We ran RPBE on r²SCAN geometries on Hf on Al's site in AuAl2 [Fm-3m] (rich limits set by the pure elements or spontaneous vacancies, ignoring other compounds) (remark: not checked against measurements) and found that its defect formation energy of dissolved Hf, Au-rich chemical potentials, bulk Hf reference is 0.05 eV and its defect formation energy of dissolved Hf, Al-rich chemical potentials, bulk Hf reference is 0.68 eV. When polar orthorhombic (Pca21) Hf0.5Zr0.5O2 with Se on 6.25% of the anion sites (no applied stress, Hf16Zr16O60Se4 quasirandom supercell (one configuration), homogeneous reversal via polar-spacer layer interchange) is calculated with r²SCAN+rVV10 (remark: not checked against measurements), the ΔEsw (switching barrier) is 125.6 meV per formula unit, the ΔE between final and initial polarization states, E_final − E_initial, with dopants kept on their original sites is 82.5 meV per formula unit and the spontaneous polarisation along c, taken as half the switched charge is 51.6 μC/cm2. When the dissociation of adsorbed CHCCCH into adsorbed CHCCC and H on the Al/Ru-terminated RuAl(110) surface is calculated with rev-vdW-DF2 (remark: not checked against measurements), the reaction energy with each species adsorbed separately is 0.15 eV. We ran rev-vdW-DF2 on the band of the Mo-N stretch of N bonded to Mo and Si (mixed with the Si-N stretch of N bonded to Mo and Si; twist of NH2 bonded to two Si; one mode per cell) at the reacting site after the step N-MoF5* + NH3 → N-MoF4(NH2)* + HF (earlier: MoF6 binds at N-H and loses F as HF; one surface proton had also moved) on β-Si3N4(0001) with 6.0 NH2 and 6.0 NH per nm² (1.5 nm² cell) (remark: such values missed their lab check in r2SCAN+rVV10; the product may have lower forms) and found that its wave number (harmonic) is 1060 cm-1. When the aqueous-phase attack of the H2F3⁻ ion that cleaves the Si–N bond of Si(NH2)F2-NHSiH3 (a cluster representing silicon nitride) (3 additional explicit H₂O, etchant at 1 mol L⁻¹, associative reaction path) is calculated with r²SCAN-D4/SMD//B3LYP-D4 (remark: this method missed its lab check; the change with temperature is unreliable; another path, with a much lower barrier, may be taken instead; ωB97M-V's Si-N barriers are far below those from measured etch rates), the log10 of the pseudo-first-order Eyring rate constant per bond in s⁻¹ at 80 °C and 1 mol/L etchant is 7.6. When (100) cleavage through a layer of substitutional P on Cu sites in Cu [Fm-3m] (3.92 P atoms/nm² (1 per 4 primitive in-plane cells), charge-neutral supercell, cleavage plane between atomic layers 1.79 Å apart, P in the crystal prior to cleavage) is calculated with r2SCAN meta-GGA (remark: estimated from the stress that remains), the length increase ΔL perpendicular to the sheet is 0.04 Å. When the aqueous cleavage of the Sn-O bond of SnF3-OSn(OH)3 (a cluster model of SnO2) by water (3 further explicit waters, in pure water, hydrolysis) is calculated with PBE0-D3(BJ)/SMD//B3LYP-D4 (remark: this method missed its lab check; includes the metal's uptake of water; the metal may hold too few waters; forms with a further bridge, which can be much lower, were left out), the reactant-complex free energy at 25 °C, referenced to the free reactants is -153.7 kJ/mol, the G(TS) − ΣG(isolated reactants) for Sn–O bond cleavage at 25 °C is -90.6 kJ/mol and the ΔGPC relative to isolated reactants (T = 25 °C) is -129.8 kJ/mol. We ran HISS on Ca on Ga's site next to P on N's site in wurtzite GaN [P63mc] (net spin 0 μB at charge +3 and 1 μB at charge +2, in a metastable form at charge +3) (remark: it has rearranged away from the named sites; one charge is never the lowest (negative U); the same atoms are lower as another defect; this method missed its lab check) and found that its trap level Et − Ev (3+/2+) is 0.35 eV and its trap depth Ec − Et (3+/2+) is 3.71 eV.